DFT results

compound  method  remark  thermodynamic energy threshold E_thr at 0 K [eV]
electron-impact fragmentation of CoH2F gas into a rearranged CoH2⁺ cation and the atomic anion F⁻  ωB97M-V//ωB97X-D3(BJ)  not checked against measurements; unsure, as CCSD(T) disagrees; a ground state's spin is unsure; a species has a lower, rearranged form  7.25
electron-impact ion-pair formation from gas-phase CrO2Br2 giving CrO2Br⁺ and Br⁻  CCSD(T)//ωB97X-D3(BJ)  not checked against measurements; some of this molecule's thresholds have a large triples correction; a ground state's spin is unsure  9.47